crystal	symmetry	case	method	result
WMoTe4	-	sheet, +2% biaxial strain in its plane	GGA-PBEsol	strain energy per atom 8.795 meV atom⁻¹; avg. in-plane σ_2D (tension > 0) 2.057 N/m
TiNiSi₂	P4/mmm, no. 123	(010)-plane biaxial strain: +1.5%	GGA-PBEsol	cell volume per atom 12.6 Å³ per atom
La₂WMoN₆	Pmm2, no. 25	uniaxially strained by -2.4% along [010]	RPBE	theoretical band gap 0.00 eV
TiB	Pnma	+1.6% biaxial strain in the (001) plane	AM05	density of states within about 0.2 eV of the Fermi energy 0.507 states/eV per atom